SiCl4 adsorbed on α-cristobalite SiO2(101) with 4.9 F per nm², coverage 0.61 per nm², intact by RPA+rSE@PBEsol//r2SCAN+rVV10 (remark: not checked against measurements) → adsorbate binding energy E_b (more negative = stronger binding) -0.33 eV
SiMe3(NHSiMe3) adsorbed on fluorinated monoclinic HfO2(001), with 7.6 bridging F per nm², coverage 0.95 per nm², intact by r2SCAN+rVV10 (remark: not checked against measurements; one of several forms of this termination; the surface is metastable, as it has a lower form) → adsorbate binding energy E_b (more negative = stronger binding) -1.09 eV
Hf(MeCp)2Me(OMe) adsorbed on amorphous Al2O3 with 7.2 OH per nm², coverage 0.45 per nm², intact by ωB97M-V//r2SCAN+rVV10 (remark: not checked against measurements; one small patch, and a learned potential made the glass; the surface is metastable, as it has a lower form; a bond of the surface opens) → adsorbate binding energy E_b (more negative = stronger binding) -1.68 eV